{"compound": "Re3S4Br", "space_group": "P21/c", "system": "(0 0 1) surface plane, top layer Br, then S, ReS2 and 2 Re, from the bulk band edges", "method": "DFT (r2SCAN)", "ionization energy [eV]": 6.82}